Computed values

At the PBEsol level, the (100) C38-type AlMnGe surface (7.7 Å film) shows a magnetic moment of 0.8 μB per atom.

At the HSE06@PBE level, the neutral V_N defect in rhombohedral LiNO3 (R-3c, rhombohedral) (40-atom cell) shows a theoretical E_gap (HOMO-LUMO) of 3.243 eV, a total spin magnetic moment of the cell of 1 Bohr magnetons and a largest on-site spin moment of 0.268 Bohr magnetons.

At the LDA level, the neutral Sn_Se defect (next to 3 Sn) in trigonal ZrSnS2Se2 (P3m1, trigonal) (24-atom cell, from the pure elements) (remark: doubtful: it includes the strain energy of another functional's geometry) shows an E_form of 1.3 eV.

According to PBE, the (11-20) rhombohedral SnPbSSe surface (R3m, rhombohedral) (6.4 Å film) has a surface formation energy of 0.4 J m-2.

According to HSE06, the Li_Mn defect in a sheet of MnBr2 (25% Li) has a work function of 7.1 eV.

At the PBE level, tetragonal TiHf2N3 (I4/mmm, tetragonal) shows a V/N of 11 Å³/atom.

According to PET-OMAD-S (machine-learned potential), the neutral Mg_Ga defect (next to 4 Ga and 4 K) in rhombohedral Ga3Mg3K2 (R3m, rhombohedral) (32-atom cell, from the pure elements) has an E_form of 0.0 eV.

According to vdW-DF-cx, trigonal GeSi2C2Sn (P3m1, trigonal) has a density of electronic states g(E) within roughly 0.4 eV on either side of the Fermi level of 0.112 states/eV per atom.

At the r2SCAN+rVV10 level, trigonal In2SbP (P3m1, trigonal) shows a V/N of 30 Å³/atom.

According to PBE, tetragonal LiCsTeO4 (I-4, tetragonal) has an a of 6.033 Å, a length of lattice vector c of 8.212 Å, a theoretical density of 3.682 g/cm^3, a mean NN distance of 2.047 Å and a shortest nearest-neighbor distance of 1.845 Å.

At the WC level, L10 PdPt (P4/mmm) shows a density of electronic states g(E) within roughly 0.2 eV on either side of the Fermi level of 1.918 states/eV per atom and a mean carrier speed at the Fermi energy of 3.208 10⁵ m/s.

At the r2SCAN+D3(BJ)-ATM level, the (100) orthorhombic ThGe2 surface (Cmmm, orthorhombic) (8.0 Å film) shows a work function of 4.1 eV.